DFT results

crystal; symmetry; case; functional; remark; result
wurtzite AlN co-doped with Zn (8.33% of cation sites) and Sn (8.33% of cation sites); -; stress-free, one quasi-random Al40Zn4Sn4N48 cell; DFT (r2SCAN); not checked against measurements; "lattice constant a 3.153 Å; lattice constant c 5.058 Å"
amorphous Al2O3 surface with F at an areal density of 7.2 atoms/nm²; -; N atom (bonded to 2 H and N, and to Al of the surface) of intact adsorbed N2H4, coverage 0.90 per nm²; r2SCAN ΔSCF on r2SCAN+rVV10 geometries; "its lab check passed, but had no case like this; one small patch, and a learned potential made the glass; the surface is metastable, as it has a lower form"; core-level N 1s binding energy (from the vacuum level of the adsorbate-free surface, calibrated to one measured line) 408.32 eV
C-for-O substitution in a freestanding monolayer of SnO; -; -; rev-vdW-DF2; such values missed their lab check; "transition level above valence band (+2/+1) 0.29 eV; transition level below conduction band (+2/+1) 2.76 eV; transition level relative to the vacuum level (+2/+1) -5.30 eV; transition level above valence band (+1/0) 0.92 eV; transition level below conduction band (+1/0) 2.13 eV; transition level relative to the vacuum level (+1/0) -4.66 eV"
Si-Si scission by HF2⁻(aq) (Si model cluster: SiH2(OH)-Si(SiH3)3); -; 3 further explicit waters, etchant at 1 mol/L, associative path; ωB97M-V/SMD//B3LYP-D4; this method missed its lab check; "Gibbs energy of the reactant complex relative to the separated reactants (25 °C) 18.6 kJ/mol; Gibbs energy of the first transition state relative to the separated reactants (Si-F forms and 2 H transfers, 25 °C) 44.1 kJ/mol; Gibbs energy of the first intermediate relative to the separated reactants (adduct, 25 °C) 25.4 kJ/mol; Gibbs energy of the second transition state relative to the separated reactants (Si-Si breaks, 25 °C) 29.2 kJ/mol; Gibbs energy of the second intermediate relative to the separated reactants (with the bond broken and a new group on the center, 25 °C) 11.3 kJ/mol; Gibbs energy of the third transition state relative to the separated reactants (H transfer, 25 °C) 30.8 kJ/mol"
O vacancy with two H inside, in amorphous InZnO (cation ratio In:Zn = 2:1); -; -; HISS; "a learned potential made the glass; not checked against measurements"; "standard deviation over sites of the transition level (+2/0) 0.15 eV; standard deviation over sites of the transition level (+2/0, after any downhill hop at each charge) 0.19 eV"
electron-attachment-induced dissociation of gaseous OsF into Os⁻ and a neutral fluorine atom; -; -; CCSD(T)//ωB97X-D3(BJ); "not checked against measurements; includes a large, rough spin-orbit shift"; thermochemical threshold energy at 0 K 3.33 eV
gaseous Ni(NH2)2; -; name: diamidonickel; ωB97M-V//ωB97X-D3(BJ); -; ground-state spin multiplicity 3
GaEt3 adsorbed on a free monolayer of MoS2; -; coverage 0.72 per nm², intact; r2SCAN+rVV10; -; "net Bader charge on the adsorbate -0.02 e; vacuum level shift on adsorption 0.01 eV"
[Co(C2H7O7P2)(H2O)4]+ in water; -; "octahedral, quartet, ligand bound by 2 phosphoryl O, protonated at alcohol O and phosphoryl O ×3; ligand, in any protonation state: 1-hydroxyethane-1,1-diphosphonate"; ωB97M-V/SMD//B3LYP-D4 with no outer waters; -; "intrinsic atomic orbital charge on Co 1.43 e; intrinsic atomic orbital charge on the 1-hydroxyethane-1,1-diphosphonate ligand -0.79 e; mean intrinsic atomic orbital charge per water ligand 0.09 e; intrinsic atomic orbital charge on the most positive H 0.444 e; spin population on Co 2.80"
HfF4(100); -; reaction Hf(hfac)3* + F* → Hf vacancy + HfF(hfac)3(g) at a top Hf atom (originally bonded to 6 F), 1.52 nm² cell; r2SCAN+rVV10; "not checked against measurements; a state may be metastable; crowded by its periodic images"; desorption energy of the etch product 3.60 eV
fluorine substituting for oxygen in amorphous indium zinc oxide with In:Zn = 5:1; -; at an O site originally bonded to Zn at 2.04 Å, In at 2.27 Å, In at 2.32 Å, In at 2.43 Å, In at 2.53 Å, Fermi level at the conduction band minimum, against ½F2 and ½O2; HSE06 (relaxed in HSE06); "a learned potential made the glass; not checked against measurements; one site in one model"; "formation energy (charge +1) -1.72 eV; formation energy (charge -1) 0.55 eV"
CoSi2; Fm-3m; fluorite-type structure, in uniaxial strain normal to (100), lateral lattice held; DFT (r2SCAN); "run without spin, though a magnetic state lies lower at the highest stress; past the first instability in r2SCAN"; "distance between the Si-Si neighbours that the load stretches most (at 45% tensile strain) 3.852 Å; distance between the Si-Si neighbours that the load stretches most (at 48% tensile strain) 3.931 Å; distance between the Si-Si neighbours that the load stretches most (at 51% tensile strain) 4.011 Å; distance between the Si-Si neighbours that the load stretches most (at 54% tensile strain) 4.091 Å; distance between the Si-Si neighbours that the load stretches most (at 57% tensile strain) 4.171 Å; distance between the Si-Si neighbours that the load stretches most (at 60% tensile strain) 4.250 Å"
zinc-blende AsGa; -; carbon interstitial (C_i), charge +1, spin 1/2, about C2v symmetry, nucleus: C with 1 Ga at 1.90 Å and 2 As at 1.92 Å, part of the defect and with the most spin; hybrid DFT (HSE06); -; "isotropic ¹³C hyperfine coupling a 105 MHz; axial ¹³C hyperfine coupling b (A∥ = a + 2b) 61.1 MHz; net spin on the atom (in its Voronoi cell) 0.692 electrons; net s spin on the atom (in its PAW sphere) 0.027 electrons; net p spin on the atom (in its PAW sphere) 0.348 electrons"
wurtzite GaN; #186; iron interstitial (Fe_i), charge +3, spin 5/2, about C3v symmetry, nucleus: Ga with 4 N at 1.88 to 2.06 Å and 1 Fe at 2.54 Å, 2.54 Å from the atom with the most spin, mean of 3 alike; hybrid DFT (HSE06); -; "net spin on the atom (in its Voronoi cell) -0.005 electrons; net s spin on the atom (in its PAW sphere) -0.002 electrons; net p spin on the atom (in its PAW sphere) -0.009 electrons; net d spin on the atom (in its PAW sphere) 0.008 electrons"
gaseous FeCpCl(CO)⁻; -; quartet, anion of: carbonylchloro(cyclopentadienyl)iron; B2GP-PLYP-D3(BJ)//ωB97X-D3(BJ); "a ground state's spin is unsure; spin-contaminated"; electronic energy of the doublet relative to the quartet 0.03 eV
amorphous In-Ga-Zn oxide (In:Ga:Zn = 1:3:2); -; O atom (bonded to 2 Ga and 2 Zn at 1.95 to 2.06 Å), defect-free, quenched sample 3; LAK on r2SCAN geometries; "such values missed their lab check; a learned potential made the glass; the sign means little, as η is near 1"; quadrupole coupling C_Q of ¹⁷O -1.54 MHz
the gas-phase dissociation Cu(acac)(NH3)⁻ (in loosely held pieces) → Cu(NH3) + acac⁻; -; acac: acetylacetonato; ωB97M-V//ωB97X-D3(BJ); "not checked against measurements; the ion is at best metastable; a dipole-bound anion wouldn't show in this basis"; dissociation energy at 0 K 0.75 eV
gaseous MnS2; -; name: manganese disulfide; ωB97M-V//ωB97X-D3(BJ); spin-contaminated; ground-state spin multiplicity 4
oxygen vacancy in amorphous indium–gallium–zinc oxide (In:Ga:Zn atomic ratio 4:2:3); -; mean over 4 sites with 1 In + 1 Ga + 1 Zn around the O site; hybrid DFT (HSE06); "a learned potential made the glass; not checked against measurements"; lowest single-hop barrier (charge +2, the vacancy moves) 0.61 eV
amorphous multicomponent oxide with In, Ga and Zn cations in a mole ratio of 4:1:1; -; "O atom (bonded to 2 In and 1 Ga; 2.43 Å from the defect) at an O vacancy (charge +2; the missing O was bonded to 3 In and 1 Ga; nearest metals In at 2.2 Å, In at 2.4 Å, Ga at 2.6 Å, In at 2.8 Å and In at 3.8 Å)"; DFT (r2SCAN); "such values missed their lab check; a learned potential made the glass"; "quadrupole coupling C_Q of ¹⁷O 5.82 MHz; field-gradient asymmetry η 0.31"
wurtzite GaN co-doped with Zn (25% of cation sites) and Ti (25% of cation sites); -; stress-free, one quasi-random Ga24Zn12Ti12N48 cell, single domain; DFT (PBEsol); the same calculation in r2SCAN+rVV10 missed its lab check; "piezoelectric constant d33 6.0 pm/V; piezoelectric constant d31 -2.7 pm/V; piezoelectric constant d15 -3.0 pm/V; piezoelectric constant d33,f of a clamped film (along c) 3.76 pm/V"
clean Ru(0001); -; "reaction Hf(MeCp)2Me(OMe) → C14H19HfO* + H* (by C-H scission; Hf(MeCp)2Me(OMe) = methoxo(methyl)bis(methylcyclopentadienyl)hafnium) at a full inhibitor layer of pyridine (bound by pyridine → pyridine*; 2.5 per nm²), less one molecule per cell,, 1.57 nm² cell"; r2SCAN+rVV10; "not checked against measurements; an unconfirmed saddle"; "transition-state energy (relative to the separated reactants) -1.28 eV; activation barrier (from the adsorbed state) 0.25 eV; shift of the transition-state energy by the inhibitor (inhibited less uninhibited surface, each at its best site) 1.05 eV"
Zr-alloyed anatase TiO2 with 1 Zr on the Ti sublattice per 8 formula units; -; (001) film at -2% biaxial strain, space group P1; r2SCAN+rVV10; not checked against measurements; "mean bond length of Ti 1.934 Å; shortest bond of Ti 1.878 Å; effective coordination number of Ti 5.8; largest displacement of Ti from its ideal site 0.08 Å; mean bond length of Zr 2.049 Å; shortest bond of Zr 2.018 Å"
c-In2O3; -; platinum interstitial (Pt_i), in the lowest form on its migration path; hybrid DFT (HSE06); "depends on the cell's size; not checked against measurements"; "relaxation volume (charge +2, Fermi level at the valence band top) 15.6 Å³; relaxation volume (charge +2, Fermi level at the conduction band bottom) 27.5 Å³"
La5Pb3P (lanthanum lead phosphide); #193; r2SCAN structure; r2SCAN + SOC; its Fermi surface is small, so slight doping could change this greatly; "ballistic conductance per area (across the (0001) plane) 0.0204 ×10¹⁵ S/m²; ballistic conductance per area (across the (10-10) plane) 0.0184 ×10¹⁵ S/m²; ballistic conductance per area (across the (11-20) plane) 0.0183 ×10¹⁵ S/m²; ballistic conductance per area (across the (10-11) plane) 0.0199 ×10¹⁵ S/m²"
the gas-phase reaction Ni(acac)2 + H2O → Ni(OH)(acac) + Hacac; -; acac: acetylacetonato; ωB97M-V//PBE0-D3(BJ); "not checked against measurements; spin-contaminated; a ground state's spin is unsure"; "reaction enthalpy at 298 K 108.7 kJ/mol; Gibbs energy of reaction at 298 K and 1 bar 82 kJ/mol; Gibbs energy of reaction at 500 K and 1 bar 64 kJ/mol; Gibbs energy of reaction at 700 K and 1 bar 45 kJ/mol"
rutile phase of TiO2; -; (100) film clamped to the lattice of RuO2, space group Pnn2, the ideal rutile cell's axes; DFT (LDA); "not checked against measurements; undoped rutile TiO2 comes out much too soft"; "mean polar displacement of Ti along a 0.000 Å; mean polar displacement of Ti along b 0.000 Å; mean polar displacement of Ti along c 0.150 Å"
amorphous Ga-Zn oxide (Ga:Zn = 5:1); -; "O atom (bonded to 3 Ga and 1 Zn; 3.06 Å from the defect) at an O vacancy holding one H (charge -1; as H on metal; the missing O was bonded to 2 Ga and 2 Zn; nearest metals Ga at 1.4 Å, Ga at 1.7 Å, Ga at 2.1 Å, Ga at 3.0 Å and Ga at 3.6 Å)"; DFT (r2SCAN); "not checked against measurements; a learned potential made the glass; metals trap two of the electrons, and in HSE06 such forms are almost never as stable as charge +1; without the cell's charged background, about 0.2 eV higher per unit of positive charge; with the core hole its sign may differ"; "initial-state O 1s binding-energy shift (relative to its element's mean in the defect-free film) 0.50 eV; initial-state O 1s binding-energy shift (relative to the same atom without the defect) -0.30 eV"
an isolated pair of neutral Ag atoms; -; lowest electronic state found, classical scattering by the repulsive part of the potential, by centre-of-mass energy; scalar-relativistic r2SCAN; not checked against measurements; "momentum-transfer cross section (at 100 eV) 5.25 Å²; momentum-transfer cross section (at 300 eV) 3.37 Å²; momentum-transfer cross section (at 1000 eV) 1.88 Å²; momentum-transfer cross section (at 3000 eV) 1.04 Å²"
gas-phase ligand exchange Si(CH3)3(N(CH3)2) + AlH3 → SiH(CH3)3 + AlH2(N(CH3)2); -; -; ωB97X-D3(BJ); -; "Si-N distance (reacting bond in the first reactant) 1.74 Å; Si-N Mayer bond order (reacting bond in the first reactant) 1.07; Hirshfeld charge on the Si in the first reactant 0.41 e; Al-H distance (reacting bond in the second reactant) 1.59 Å; Al-H Mayer bond order (reacting bond in the second reactant) 0.95; Hirshfeld charge on the Al in the second reactant 0.49 e"
gas-phase reaction Si(CH3)3(N(C(CH3)(NCH(CH3)2))(CH(CH3)2)) → CH3CH(CH3)NC(CH3)NC(CH3)CH3 + SiH(CH3)3; -; -; transition-state theory on PBE0-D3(BJ) with Lindemann falloff; the same calculation in ωB97M-V missed its lab check on main-group rates; log10 of the rate constant in s⁻¹ (300 °C, in 100 Pa of N2) -7.7
Al(C2H5)Cl(ads) → AlCl(ads) + C2H5(ads) on Al3Ta(110) with Al termination; -; -; optB88-vdW//rev-vdW-DF2; this method puts whole depositions too far uphill; reaction energy (each species adsorbed separately) 0.62 eV